First-principles data

Al₆InSb₇ [R3m, #160], neutral missing Sb atom (site 1 of 7), periodic cell with 42 atoms | HSE06 (remark: doubtful) | net spin moment of the cell 0.000 μB | largest spin moment on one atom 0.000 μB